Computed values

a-In–Ga–Zn–O with cation ratio In:Ga:Zn = 2:3:1, O atom (bonded to 1 In, 1 Ga and 1 Zn; 3.70 Å from the defect) at interstitial H (charge -1; as a hydroxyl; nearest metals Ga at 2.3 Å, Zn at 2.5 Å, Zn at 2.8 Å, Ga at 2.9 Å and In at 2.9 Å) by r²SCAN (remark: such values missed their lab check; a learned potential made the glass; it may ionize in a larger cell; metals trap two of the electrons, and in HSE06 such forms are almost never as stable as charge +1) => ¹⁷O quadrupole coupling constant (C_Q) 4.42 MHz, electric-field-gradient (EFG) asymmetry η 0.32
hydroxylated α-Al2O3(0001), with 15.3 bridging OH per nm², surface O atom (bonded to H and 2 Al, and to Ga of the adsorbate; donating an H bond to O; 0.1 Å above the adsorbate-free surface's top heavy atom) beside intact adsorbed Ga(NMe2)3, coverage 0.73 per nm² by r2SCAN on r2SCAN+rVV10 geometries => Bader charge on O in the ground state -1.45 e, O Bader charge (core-hole state, incl. hole charge) -0.91 e